Computed values

| Compound | Symmetry | System | measured | Functional | Remark | Bulk elastic modulus [GPa] |
|---|---|---|---|---|---|---|
| MgZrPd$_{2}$ | P6$_{3}$/mmc, No. 194 | - | - | HSE03 | - | 126 |
| Cs2HfF4I2 | I4/mmm | - | - | r2SCAN | - | 12 |
| P | Pm$\bar{3}$m, No. 221 | - | bulk modulus 70.7 GPa (6-coordinate, high-pressure phase) | r2SCAN+D3(BJ) | - | 129 |
| CrPd5As | P4/mmm | - | - | PET-OMat-S (machine-learned potential) | not the ground state | 146 |
| TiNiAl$_{6}$ | C2, No. 5 | - | - | MEAM (force field) | - | 120 |
| Ca$_{5}$CrSe$_{6}$ | C2/m, No. 12 | - | - | MACE-MPA-0 (machine-learned potential) | - | 50 |
| LiCu$_{3}$ | Pm$\bar{3}$m, No. 221 | lattice parameters set to AuCu$_{3}$ values | - | WC | - | 56 |
| Fe$_{6}$C$_{3}$N$_{2}$ | R$\bar{3}$m, No. 166 | - | - | r2SCAN | doubtful: a missing or small moment may come from starting with too little spin, or none | 252 |
| Ti$_{5}$Ru$_{4}$Al | P4/mmm, No. 123 | - | - | r2SCAN | - | 197 |
| ordered Zn$_{0.5}$Cd$_{0.5}$GeP$_{1.5}$As$_{0.5}$ | P1, No. 1 | - | - | MACE-MPA-0 (machine-learned potential) | - | 68 |
| PdAu6In | I4/mmm | - | - | PBEsol | - | 164 |
| NbMoSi$_{2}$C$_{4}$ | P3m1, No. 156 | ordering with P3m1 symmetry, 30% of pairs unlike | - | PET-OMat-S (machine-learned potential) | - | 193 |
| Rh2In2Sn | P-3m1 | - | - | PBEsol | - | 137 |
| PbSn$_{5}$Se$_{6}$ | C2/m, No. 12 | - | - | PBEsol | - | 55 |
| Al$_{4}$BAs$_{4}$Sb | R3m, No. 160 | - | - | PET-MAD-S 1.6 (machine-learned potential) | - | 70 |
| MgMn$_{2}$NbO$_{6}$ | P1, No. 1 | - | - | HSE12 | - | 159 |
| IrB2 | Pmmn | - | - | PET-OMat-S (machine-learned potential) | - | 265 |
| Ti$_{3}$Ru$_{2}$Al | P4/mmm, No. 123 | lattice parameters set to Ti$_{3}$Cu$_{2}$Al values | - | PET-OMat-S (machine-learned potential) | - | 150 |
| VNi$_{5}$As | P4/mmm, No. 123 | - | - | SevenNet-0 (machine-learned potential) | - | 194 |
| FePd$_{2}$PtNi$_{4}$ | Pmmm, No. 47 | lattice parameters set to FeCo$_{2}$PtNi$_{4}$ values | - | r2SCAN | - | 317 |
| Cu$_{2}$CdSnSe$_{3}$Te | Ama2, No. 40 | - | - | PET-OMAD-S (machine-learned potential) | - | 55 |
| RbKHgTe | F$\bar{4}$3m, No. 216 | - | - | HSE06 | - | 14 |
| SiP | R3m, No. 160 | - | - | r2SCAN+D3(BJ) | - | 44 |
| ScPt2Zn | P4/mmm | - | - | PBEsol | - | 172 |